Calculated properties

Within PBEsol, the (010) surface of Al1 Ca2 Si1 (Amm2) (film 11.1 angstroms in thickness) (remark: doubtful: the smearing may have much effect on the result) is found to have an E_vac − E_F of 3.34 eV.

The (10-11) surface of C4 Zr5 (R-3m) (film 5.7 angstroms in thickness) was studied in HSE06, where its E_vac − E_F equals 3.33 eV.

Within r2SCAN+SOC, the (10-10) surface of SrPt2Ge (P63/mmc) (3.8 Å film) is found to have an E_vac − E_F of 4.36 eV.

Within SG4, the (10-10) surface of Ni1 Sn5 Y3 (P-62m) (film 19.9 angstroms in thickness) is found to have an E_vac − E_F of 3.25 eV.

The (001) surface of Ni4 P2 Sr1 (P4_2/mnm) (film 7.0 angstroms in thickness) was studied in r2SCAN, where its E_vac − E_F equals 3.50 eV.

Within r2SCAN+D3(BJ), the (001) surface of Ba2 Bi2 Sn1 (Immm) (film 10.2 angstroms in thickness) is found to have an E_vac − E_F of 1.31 eV.

Within optB88-vdW, a (001) film of Nb2VC2 (about 11 Å thick (on the ordered crystal's own axes), with W for the outermost V) is found to have an E_vac − E_F of 3.82 eV.

The (11-20) surface of Co3 Rh2 Ru2 (R3m) (film 3.9 angstroms in thickness) was studied in vdW-DF2, where its E_vac − E_F equals 4.84 eV.

The (110) surface of In3 Rh7 (C2/m) (film 7.7 angstroms in thickness) was studied in rMS-RPBEl, where its E_vac − E_F equals 4.44 eV.

The (010) surface of Cu1 Fe2 S3 (Pnma) (film 9.6 angstroms in thickness) was studied in LDA, where its E_vac − E_F equals 5.12 eV.

Within BEEF-vdW, the (010) surface of Co1 Ni2 Ru3 (Cm) (film 3.9 angstroms in thickness) is found to have an E_vac − E_F of 4.64 eV.

Within BEEF-vdW, the (110) surface of In1 Ir1 Y2 (P4/mmm) (film 7.3 angstroms in thickness) is found to have an E_vac − E_F of 3.72 eV.

The (100) surface of Cu13 Ni2 (P-1) (film 8.1 angstroms in thickness) was studied in PBEsol, where its E_vac − E_F equals 4.70 eV.

Within HSE06, the (11-20) surface of Ca2 Cu1 Ni3 Si2 (P3m1) (film 6.0 angstroms in thickness) is found to have an E_vac − E_F of 3.66 eV.

Within PBEsol, a (110)-oriented film of Au1 La3 Zn2 (thickness of about 8 Å, with substitution of the outermost Au by Hg) is found to have an E_vac − E_F of 3.31 eV.

The (100) surface of Au3 Ga2 Y1 (C2/m) (film 15.2 angstroms in thickness) was studied in HSE06, where its E_vac − E_F equals 4.49 eV.

A (100)-oriented film of Al2 Ga2 Mn3 (≈8-Å-thick layer with the outermost Al substituted by Sn, indices in the ordered crystal's lattice basis) was studied in r2SCAN, where its E_vac − E_F equals 4.51 eV.

Within HSEsol, the (001) surface of Nb2 Ti1 (I4/mmm) (film 9.6 angstroms in thickness) is found to have an E_vac − E_F of 3.78 eV.

Within PBEsol, the (100) surface of ordered Ba0.5Ca0.5 (P4/nmm) (film 11.7 angstroms in thickness) is found to have an E_vac − E_F of 2.55 eV.

The (101) surface of Ni8 Ru1 (I4/mmm) (film 12.7 angstroms in thickness) was studied in r2SCAN, where its E_vac − E_F equals 4.62 eV.

The (101) surface of HfSb2 (hafnium diantimonide) (I4/mcm) (film 11.3 angstroms in thickness) was studied in PBEsol, where its E_vac − E_F equals 4.45 eV.

Within r2SCAN, the (100) surface of Pt2PdNi6 (P42/mnm) (15.3 Å film) is found to have an E_vac − E_F of 4.63 eV.

The (110) surface of Zr5Ru4Ni (P4/mmm) (4.5 Å film) was studied in PBEsol, where its E_vac − E_F equals 3.98 eV.

The (110) surface of Hf1 Ir2 Zn1 (Fm-3m) (film 8.8 angstroms in thickness) was studied in PBEsol, where its E_vac − E_F equals 4.59 eV.